calcium tellurate (CaTeO4) (#60) / HSE06 / calculated least direct gap: 4.49 eV / calculated band gap with spin-orbit coupling: 4.49 eV / density: 4.62 g/cm³ / energy above competing phases: -68 meV/atom
magnesium cadmium oxide (Mg2CdO3) (#164) / r²SCAN0 / calculated least direct gap: 5.12 eV / density: 5.60 g/cm³ / energy above competing phases: 58 meV/atom
ordered BiSbTe1.5Se1.5 (#160) / HSE06+D3 / calculated least direct gap: 0.37 eV / calculated band gap with spin-orbit coupling: 0.19 eV / density: 7.40 g/cm³ / energy above competing phases: 0 meV/atom
thallium copper zirconium sulfide (Tl2Cu2ZrS4) (#12) / r²SCAN+rVV10 / calculated least direct gap: 0.36 eV
thortveitite-type cadmium diarsenate / HSE06 / calculated least direct gap: 4.20 eV / calculated band gap with spin-orbit coupling: 3.72 eV / density: 5.30 g/cm³ / energy above competing phases: -5 meV/atom
orthorhombic silicon(IV) sulfide / HSE06+D3 / calculated least direct gap: 4.24 eV / density: 2.20 g/cm³ / energy above competing phases: 9 meV/atom [measured: density = 2020 kg/m³ (298 K)]
hexagonal GST147 / r²SCAN+rVV10 / calculated least direct gap: 0.35 eV
B1 baria / r²SCANh / calculated least direct gap: 3.11 eV / density: 6.01 g/cm³ / energy above competing phases: -520 meV/atom [measured: smallest direct gap = 3.98 eV (NaCl type, single crystal, 2 K, direct gap at X point), density = 6.02 g/cm³ (halite type)]